Calculated properties

Compound; Space group; System; Functional; Remark; Surface energy per unit area [J/m2]; experiment
BaMg2FeH8; P-3m1; (10-10) face, 3.9 Å thick layer; DFT-PBEsol; -; 0.6; -
Ca2Cu3Ge; P6_3/mmc; (10-10) face, 9.2 Å thick layer; DFT-PBEsol; -; 0.9; -
rocksalt plutonium bismuthide; -; (1 1 0) face, 6.7 Å thick layer; DFT-PBEsol; not the ground state; 1.0; -
Al2B2P3Sb; R3m; (11-20) face, 3.7 Å thick layer; DFT-r2SCAN; -; 0.6; -
HgPbO3; R-3; (11-20) face, 5.8 Å thick layer; DFT (LDA); doubtful: it includes the strain energy of another functional's geometry; 0.7; -
BaIr4Ge6; I-42m; (001) surface, 13.4 Å film; r2SCAN+rVV10+SOC; -; 1.3; -
RuPtP; F-43m; (1 1 0) face, 15.7 Å thick layer; PET-MAD-S 1.6 (machine-learned potential); -; 1.9; -
SrLaCuTe3; P2_1/m; (0 1 0) face, 6.6 Å thick layer; DFT-PBEsol; -; 0.6; -
TiNi4Al5; P4/mmm; (1 1 0) face, 8.0 Å thick layer; PET-OMat-S (machine-learned potential); -; 1.6; -
Ra2LuMoO6; Fm-3m; (1 1 0) face, 5.9 Å thick layer; DFT-r2SCAN; -; 1.3; -
hafnium(III) nitride; P6_3/mmc; (10-10) face, 8.1 Å thick layer; DFT-r2SCAN; -; 2.2; -
Sr2Ag2Ge; C2/c; (0 1 0) face, 11.9 Å thick layer; PET-OMAD-S (machine-learned potential); -; 0.6; -
ZrAg5; C2/m; (1 0 0) face, 13.1 Å thick layer; r2SCAN+SOC; doubtful: it includes the strain energy of another functional's geometry; 1.2; -
PdAg2; I4/mmm; (0 0 1) face, 11.8 Å thick layer; r2SCAN+SOC; -; 1.1; -
Cs2SrSn2S4; C2/m; (1 1 0) face, 7.9 Å thick layer; HISS+SOC; doubtful: it includes the strain energy of another functional's geometry; 0.1; -
Li2TlMnBr6; P-1; (1 0 0) face, 5.2 Å thick layer; DFT-r2SCAN; -; 0.2; -
TiSiGe; P2/c; (001) surface, 6.3 Å film; PET-MAD-S 1.6 (machine-learned potential); -; 1.6; -
FeRhPdZn; F-43m; (1 1 0) face, 4.2 Å thick layer; PBEsol+SOC; doubtful: it includes the strain energy of another functional's geometry; 1.9; -
MgYAl4; P-3m1; (10-10) face, 9.5 Å thick layer; HSEsol; doubtful: it includes the strain energy of another functional's geometry; 1.1; -
cobaltite (cobalt arsenide sulfide); -; (0 1 0) face, 5.5 Å thick layer; DFT-PBEsol; -; 1.4; -
Cd2HgZn2S5; Cm; (0 1 0) face, 4.0 Å thick layer; DFT-PBEsol; -; 0.3; -
Sb4SeTe5; Imm2; (1 0 0) face, 6.5 Å thick layer; SCAN+rVV10; doubtful: it includes the strain energy of another functional's geometry; 0.4; -
HfTiGe4; C2/m; (110) surface, 5.9 Å film; DFT-HSE06; doubtful: it includes the strain energy of another functional's geometry; 1.1; -
W2Mo3; I4/mmm; (1 1 0) face, 8.9 Å thick layer; DFT-PBEsol; -; 3.3; -
Y5PtS4; I4/mmm; (100) surface, 5.9 Å film; DFT-HSE06; doubtful: it includes the strain energy of another functional's geometry; 1.1; -
Zr2ZnIn; I4/mmm; (1 0 0) face, 8.7 Å thick layer; DFT-HSE06; doubtful: it includes the strain energy of another functional's geometry; 1.6; -
ZrNb2C3; Immm; (0 1 0) face, 6.8 Å thick layer; optB88-vdW; doubtful: it includes the strain energy of another functional's geometry; 1.7; -
EuCdPb; P6_3mc; (11-20) face, 7.5 Å thick layer; PET-OMat-S (machine-learned potential); -; 0.6; -
PtNi3; R-3m; (10-10) face, 6.8 Å thick layer; DFT-r2SCAN; -; 2.1; -
Ag3PSe4; Pmn2_1; (1 0 0) face, 7.8 Å thick layer; DFT-r2SCAN; -; 0.3; -
cobalt metal; R-3m; (0001) face, 6.7 Å thick layer; MEAM (force field); -; 1.7; Co (phase not stated): mean surface energy = 1.95 J/m² (at melting point)
D019 WIr3; P6_3/mmc; (10-10) face, 19.0 Å thick layer; r2SCAN+D3(BJ)-ATM; -; 3.5; -